First-principles data

Q: What does LDA give for a neutral vacancy on the Te sublattice (next to 3 Ge) in a sheet of GeSb2SeTe3 (28-atom supercell) (remark: doubtful)?
A: The WF is 4.17 eV.

Q: What does GGA-PBE give for the (110) surface of TaAs in I41md (7.3 Å film)?
A: The WF is 4.27 eV.

Q: What does BLYP give for a B2 RuTi(110) slab in Pm-3m (8.6 Å thick)?
A: The WF is 4.23 eV.

Task: estimate the r²SCAN result for a slab cut parallel to the (100) plane of Pd2PtCo3O6 (around 13 Å in thickness, indices relative to the ordered structure's axes).
Answer: WF 5.57 eV